Simulation summary

When orthorhombic Cs$_2$Ga$_2$Br$_3$Cl$_3$ in No. 42 is calculated with DFT (PBEsol), the formation energy is -1.41 eV/atom.